With r²SCAN on HSE06 geometries, we obtain for the gallium vacancy neighboring beryllium on the gallium site (VGa–BeGa) in GaN (charge -1, spin 3/2, about C1 symmetry, nucleus: Ga with 4 N at 1.93 to 1.96 Å, 1.93 Å from the atom with the most spin) (remark: the isotropic part lacks core polarization; in a test radical the isotropic part was over 25% off the all-electron value) an isotropic ⁶⁹Ga hyperfine coupling a of -41.3 MHz and an axial ⁶⁹Ga hyperfine coupling b (A∥ = a + 2b) of 0.67 MHz.